r2SCAN gives tetragonal ThHfSi$_2$O$_8$ in I$\bar{4}$m2 a bulk modulus B$_0$ of 202 GPa. SevenNet-l3i5 (machine-learned potential) gives tetragonal Ag$_2$Cs$_3$I in P4/mmm a bulk modulus B$_0$ of 11 GPa. PET-MAD-S 1.6 (machine-learned potential) gives monoclinic TiHgCu$_2$SSe$_3$ in Cm a bulk modulus B$_0$ of 65 GPa. HSE06 predicts that rhombohedral Ga$_2$ZnLa in R$\bar{3}$m has a bulk modulus B$_0$ of 68 GPa. MACE-MPA-0+D3(BJ) (machine-learned potential) predicts that Cu2In2SeSTe2 in C2 has a bulk modulus B$_0$ of 54 GPa. PBEsol gives CaNi2P4 in I4/mmm a bulk modulus B$_0$ of 118 GPa. PBEsol predicts that cubic InCuIrZr in F$\bar{4}$3m has a bulk modulus B$_0$ of 170 GPa. MACE-MPA-0 (machine-learned potential) gives orthorhombic ZnNb$_2$Ti$_3$ in Cmmm (remark: doubtful: it relaxed to a cell whose proportions differ from the given one's by over 8%) a bulk modulus B$_0$ of 106 GPa.